HSE06 ΔSCF on r²SCAN+rVV10 geometries gives a surface Hf atom (bonded to 4 O and 4 F; 2.4 Å below the adsorbate-free surface's top heavy atom; one of 3 alike) beside intact adsorbed SiMe3(NMe2) on fluorinated monoclinic HfO2(-111), with 18.3 F per nm² (coverage 0.76 per nm²) (remark: its lab check passed, but had no case like this; the surface is metastable, as it has a lower form; its calibration, in a metal, may not carry over; a bond of the surface opens; less sure for a transition metal in a compound) a core-level Hf 4f7/2 binding energy (from the vacuum level of the adsorbate-free surface, calibrated to one measured line) of 24.81 eV.